## monoclinic RbGaBP₂O₈(OH) (P2₁/c)
r²SCAN shifted to the HSE06 gap results
refractive index at 589 nm (along b): 1.58
refractive index at 589 nm (at 47° from a): 1.59
refractive index at 589 nm (at 34° from c): 1.59

## trigonal KMgRhCl₆ (P312)
r²SCAN+rVV10 shifted to the HSE06 gap results
refractive index at 589 nm (across c): 1.88
refractive index at 589 nm (along c): 1.83

## triclinic CaSn₂F₆ (P1̄)
r²SCAN+rVV10 shifted to the HSE06 gap results
refractive index at 589 nm (at 15° from c): 1.78
refractive index at 589 nm (at 45° from b): 1.82
refractive index at 589 nm (at 41° from a): 1.86

## monoclinic K₃DySc₂Te₆ (C2/m)
r²SCAN+rVV10 shifted to the HSE06 gap results
refractive index at 589 nm (perpendicular to the ab plane): 2.64
refractive index at 589 nm (along b): 3.11
refractive index at 589 nm (along a): 3.11

## 6H-perovskite Ba₃CaSb₂O₉
r²SCAN shifted to the HSE06 gap results
refractive index at 589 nm (along b): 1.89
refractive index at 589 nm (at 9° from a): 1.89
refractive index at 589 nm (nearly perpendicular to the ab plane): 1.91

## HgCdSe2 (Cm)
r²SCAN+rVV10 shifted to the HSE06 gap results
refractive index at 589 nm (at 19° from c): 2.79
refractive index at 589 nm (at 47° from a): 2.81
refractive index at 589 nm (along b): 2.81

## Bi2Ti2O7 (Ima2)
r²SCAN shifted to the HSE06 gap results
refractive index at 589 nm (along a): 2.53
refractive index at 589 nm (along b): 2.50
refractive index at 589 nm (along c): 2.52

## orthorhombic vanadium antimonate (Pnna)
r²SCAN shifted to the HSE06 gap results
refractive index at 589 nm (along a): 2.59
refractive index at 589 nm (along b): 2.76
refractive index at 589 nm (along c): 2.76